Computed values

## surface reaction CH$_{3}$CH* + O* ⟶ CH$_{3}$C* + OH* on the Ru(10-11) slab
harmonic transition-state theory on optB88-vdW//rev-vdW-DF2 results
remark: the same calculation in rev-vdW-DF2 missed its lab check on barriers
log10 of the forward rate constant in s⁻¹ at 200 °C, per site at unit coverages: 4.2
log10 of the forward rate constant in s⁻¹ at 300 °C, per site at unit coverages: 5.9
log10 of the forward rate constant in s⁻¹ at 400 °C, per site at unit coverages: 7.1
log10 of the reverse rate constant in s⁻¹ at 300 °C, per site at unit coverages: 2.8